Compound	Symmetry	Case	Method	Result
Ta2Mo2C3 (10-17)	R-3m, No. 166	-	r²SCAN	work function 3.87 eV
AuS	C2/m, No. 12	no spin	r2SCAN+rVV10	volume 21.4 Å³ per atom